First-principles data

Within LDA, TiNiSi2 (Pmn21) is found to have a heat of formation of -0.59 eV atom⁻¹.
Fe1 Ni1 S2 Tl1 (I4̄m2, #119) was studied in PBEsol (remark: not the ground state), where its volume per atom equals 17.3 Å³/atom.
Within PBE, a cadmium atom occupying a magnesium lattice site (next to 3 Ge and 9 Mg) in Ge1 Mg5 (R32, #155) (sublattice concentration 1/20) (remark: doubtful) is found to have a substitution energy E_sub of -0.17 eV.
Within rev-vdW-DF2, an iodine atom occupying a tellurium lattice site (site 2 of 3) in Mo1 Se1 Te3 W1 (P3m1, #156) (sublattice concentration 1/12) is found to have a cell parameter a of 3.474 Å, a unit-cell edge length c of 13.78 Å, an average bond length at the dopant site (3 nearest neighbors) of 2.766 Å and a change in cell volume per atom of -0.355 %.
The (010) surface of Ga2AlP2As (Cm) (7.8 Å film) was studied in PBEsol, where its ionisation energy equals 5.36 eV.
Within MACE-MPA-0 (machine-learned potential), rhombohedral LaCuO₃ is found to have a heat of formation of -2.17 eV atom⁻¹.
Within HSE06@PBE, NaSbSeTe (Pmn21) (remark: doubtful: the k-points may have missed a band edge, or a crossing of bands) is found to have a calculated largest gap near EF of 0.363 eV and a calculated occupied-unoccupied gap of 0.363 eV.
Within PBEsol, the (100) face of Ge1 N2 O1 Si1 (P2₁, #4) (14.4 Å thick film) is found to have a ⟨dNN⟩ of 1.688 Å, a z_max − z_min of the slab's atomic positions of 12.88 Å and a separation of the closest pair of atoms of 1.605 Å.
Within vdW-DF-cx, a sheet of PbCdTe2 (R3m) (1 layer) (remark: doubtful) is found to have an electron affinity (EA) of 4.52 eV.
Within r2SCAN, the neutral tungsten vacancy in Nb1 S3 Se1 W1 (P3m1, #156) (supercell size: 24 atoms, reference: pure elements) (remark: doubtful: it includes the strain energy of another functional's geometry) is found to have an E_f of 5.29 eV.
Within PBEsol, neutral tellurium on the selenium site in a sheet of Hf1 Se1 Te1 (supercell size: 48 atoms, reference: pure elements) is found to have an E_f of 0.82 eV.
Neutral magnesium on the zinc site in Mg1 O3 Zn2 (I4̄m2, #119) (30-atom supercell at -2.4% equibiaxial strain parallel to (001), pure elements as reservoirs) was studied in r2SCAN (remark: doubtful: it includes the strain energy of another functional's geometry), where its E_f equals -2.51 eV.
A chlorine atom occupying a sulfur lattice site (next to 1 Mo and 2 W) in Mo2 S8 Ta1 W1 (Pmm2, #25) (sublattice concentration 1/16) was studied in r2SCAN+rVV10, where its cell parameter a equals 3.216 Å, its b lattice parameter equals 12.12 Å, its unit-cell edge length c equals 5.573 Å, its average bond length at the dopant site (3 nearest neighbors) equals 2.488 Å and its change in cell volume per atom equals -1.463 %.
3C-silicon carbide (F4̄3m, #216) was studied in PBE (remark: doubtful: it includes the strain energy of another functional's geometry), where its ΔE_mix vs. Fd3̄m C and Fd3̄m Si equals -186.1 meV/atom.
Mo1 Se1 Te1 (P6₃mc, #186) was studied in r2SCAN+rVV10, where its electron effective mass equals 0.55 m_0.
Al2 Ni1 Ru1 (P4/mmm, #123) was studied in LDA (VWN), where its calculated E_gap equals 0.00 eV.
The neutral aluminum vacancy (site 3 of 4) in Al4 As3 Bi1 (P3m1, #156) (cell size N_atoms = 32) was studied in PBEsol (remark: doubtful), where its total spin magnetic moment of the cell equals 0.339 μ_B and its maximum spin magnetic moment on a single atom equals 0.043 μ_B.
The (100) face of Co1 Ni2 Si6 (Immm, #71) (3.8 Å thick film) was studied in r2SCAN, where its workfunction equals 4.71 eV.
Within r2SCAN+D3(BJ)-ATM, a silicon atom occupying a nitrogen lattice site in In3 N1 P2 (P3m1, #156) (sublattice concentration 1/4) is found to have a calculated occupied-unoccupied gap of 0.000 eV.
A 2D sheet of Hf1 S1 Se1 (P3m1, #156) (5-layer) was studied in r2SCAN, where its calculated E_gap equals 0.82 eV.
Ge5 N8 Si1 (I4̄, #82) was studied in r2SCAN (remark: doubtful), where its hole conductivity effective mass (directional harmonic mean) equals 1.482 m_0.
A nickel atom occupying a gallium lattice site in Al1 Ga3 P4 (P4̄3m, #215) (sublattice concentration 1/12) was studied in HSE06, where its calculated largest gap near EF equals 0.905 eV, its calculated occupied-unoccupied gap equals 0.713 eV, its total spin magnetic moment of the cell equals 3 μ_B and its maximum spin magnetic moment on a single atom equals 1.424 μ_B.
Within AM05, 2H-barium manganite (P6₃/mmc, #194) is found to have a magnetization M of 0.59 μ_B/atom.
A titanium atom occupying a vanadium lattice site (6-fold site) in Al1 O4 V2 (Imma, #74) (sublattice concentration 1/8) was studied in AM05 (remark: doubtful: it includes the strain energy of another functional's geometry), where its substitution energy E_sub equals -1.36 eV.